Calculations on the recoil ejection of SiCl from the surface of H/Si(111) (initially one H atop each surface Si) with 2.6 × 10¹⁴ cm⁻² of the H replaced by Cl (kick along the outward normal to the group SiCl as a whole, which has 3 Si-Si bonds to the surface and whose Si lies 2.08 Å below the highest atom, 1.15 nm² cell at 0 K) with r2SCAN molecular dynamics (remark: not checked against measurements) yield an outward kinetic energy left to the SiCl once it has escaped (estimated after a recoil of 9.603 eV) of 0.61 eV.

With harmonic transition-state theory on optB88-vdW//rev-vdW-DF2, we obtain for Sc(CH3NC(CH3)NCH2)* → Sc* + CH3NC(CH3)NCH2* over the Al/Sc-terminated Al3Sc (111) surface (remark: the same calculation in rev-vdW-DF2 missed its lab check on barriers; no saddle was found on the path) a log10 of the forward rate constant in s⁻¹ (200 °C) of 0.9, a log10 of the forward rate constant in s⁻¹ (300 °C) of 2.9, a log10 of the forward rate constant in s⁻¹ (400 °C) of 4.4 and a log10 of the backward rate constant in s⁻¹ (300 °C, per site at unit coverages) of 10.7.

With B2GP-PLYP-D3(BJ)//ωB97X-D3(BJ), we obtain for the electron-impact fragmentation of FeCl2(CO)2 gas into the cation FeCl(CO)2⁺ and the atomic anion Cl⁻ (remark: not checked against measurements) a thermochemical threshold energy at 0 K of 7.58 eV.

Calculations on the loss of SiCl2 from cyclo[CH(SiCl2)CHCHCHCH](a) to give Cp(a) + SiCl2(a) on tetragonal-phase MoSi2 (Si-terminated (112) surface) with optB88-vdW//rev-vdW-DF2 (remark: the same calculation in rev-vdW-DF2 missed its lab check; the surface itself rearranges) yield an activation barrier from the adsorbed reactant of 1.25 eV.

With HSE06 on r2SCAN geometries, we obtain for a Zn atom (neighbours O at 1.90, 1.98, 1.99 and 2.09 Å; nearest metal Zn at 2.66 Å; 2.4 Å from the defect) at interstitial H (charge 0; as H on metal; nearest metals Zn at 1.7 Å, Zn at 1.8 Å, Zn at 2.4 Å, Zn at 2.7 Å and Zn at 3.4 Å) in non-crystalline Ga-Zn oxide of metal composition Ga:Zn = 1:5 (remark: a learned potential made the glass; the structure isn't a minimum in HSE06; this form is never the stable one in HSE06) a net s spin on the atom (in its PAW sphere) of -0.004 electrons, a net p spin on the atom (in its PAW sphere) of -0.005 electrons and a net d spin on the atom (in its PAW sphere) of 0.000 electrons.

Calculations on the etch step *Mo + *Br → MoBr(g) (the Mo is an adatom, and takes Br from the terrace) on Mo(110) with its terrace covered by 0.9 Br per nm² (1.12 nm² cell) with RPBE//r2SCAN+rVV10 (remark: not checked against measurements; a higher saddle may lie on the way; a lower path may exist; the open-shell product is less sure) yield an overall barrier (largest rise from any state to a later one, desorption included) of 4.84 eV.

Calculations on an O atom (bonded to 3 In and 1 Ga at 1.90 to 2.33 Å) in non-crystalline In-Ga oxide of metal composition In:Ga = 3:1 (defect-free, quenched sample 3) with r²SCAN (remark: such values missed their lab check; a learned potential made the glass) yield a quadrupole coupling C_Q of ¹⁷O of -1.77 MHz and a field-gradient asymmetry η of 0.61.

With rev-vdW-DF2, we obtain for the band of the bend of SH bonded to Hf (mixed with the torsion of OH bonded to Si; one mode per cell) at the reacting site after the step O-HfCl3* + H2S → O-HfCl2(SH)* + HCl (earlier: HfCl4 binds at O-H and loses Cl as HCl) on α-cristobalite SiO2(101) slab bearing 4.9 single silanols (≡Si-OH) per square nanometer of surface (1.6 nm² cell) (remark: not checked against measurements; the product may have lower forms) an infrared intensity (per cell, field normal to the surface) of 0.0 km/mol.